compound  space group  method  result  measured
α-BeH₂  Ibam  PBE  energy of formation -0.05 eV per atom  BeH2 (phase not stated): formation enthalpy = -4.55 kcal/mol, or -0.0658 eV/atom (298 K)
α-Al  -  MS2  bulk modulus 83 GPa  bulk modulus = 75 GPa (pure, soft)